Simulation summary

[mBEEF] YCuAl5 [P4/mmm]: D(E) averaged from about 0.2 eV below to about 0.2 eV above EF = 0.282 states/eV per atom
[OFR2] W5Nb2 [R-3m]: D(E) averaged from about 0.2 eV below to about 0.2 eV above EF = 0.393 states/eV per atom